{"compound": "PtAu", "space_group": "P6̄m2", "method": "r2SCAN", "volume [Å³ per atom]": 16.6}
{"compound": "titanium monoaluminide", "space_group": "P4/nmm", "system": "superlattice, 2/2 stacking", "method": "PBEsol", "density [g/cm³]": 3.860, "mean distance to the nearest neighbour [Å]": 2.806, "lattice constant a [Å]": 2.806, "lattice constant c [Å]": 8.176, "mean distance from Al to its 12 nearest neighbours [Å]": 2.833, "mean distance from Ti to its 12 nearest neighbours [Å]": 2.837, "experimental value": "TiAl (P4/mmm): density 3.9 g/cm³"}